First-principles data

DFT (r2SCAN) predicts that Ge1 Ni4 P3 Sr2 in P4mm has a mean Bader charge on strontium atoms of 1.41 e, a mean Bader charge on nickel atoms of -0.01 e, a mean Bader charge on germanium atoms of -0.34 e and a mean Bader charge on phosphorus atoms of -0.81 e.
DFT (r2SCAN) gives Nb2 Ta1 Ti1 in P4/mmm a mean Bader charge on titanium atoms of 0.89 e, a mean Bader charge on tantalum atoms of -0.38 e and a mean Bader charge on niobium atoms of -0.25 e.